crystal; space group; method; result
RbLiMnBr4; P21/m; r²SCAN+U+rVV10; "Rb 4p electron count per atom (filled states) 6.0; occupied Rb 4p band centre relative to the VBM -9.73 eV; Mn 3d electron count per atom (filled states) 5.2; occupied Mn 3d band centre relative to the VBM -3.10 eV; Br 4p electron count per atom (filled states) 5.7; occupied Br 4p band centre relative to the VBM -1.69 eV"
La2AuAlSe5; Cmc21; r²SCAN+rVV10; "Se 4p electron count per atom (filled states) 4.6; occupied Se 4p band centre relative to the VBM -2.58 eV"
HfZr5In6; Immm; DFT-r2SCAN; "Hf 5d electron count per atom (filled states) 3.0; EF-referenced center of mass of the occupied Hf 5d partial DOS -1.73 eV; Zr 4d electron count per atom (filled states) 3.1; EF-referenced center of mass of the occupied Zr 4d partial DOS -1.58 eV; In 5s electron count per atom (filled states) 1.0; EF-referenced center of mass of the occupied In 5s partial DOS -6.20 eV"
Na3USb3Se8; R-3m; r²SCAN+rVV10; "U 6d electron count per atom (filled states) 2.4; U 5f electron count per atom (filled states) 2.9; occupied U 5f band centre relative to the VBM -0.63 eV; Sb 5s electron count per atom (filled states) 2.0; occupied Sb 5s band centre relative to the VBM -8.38 eV; Sb 5p electron count per atom (filled states) 2.3"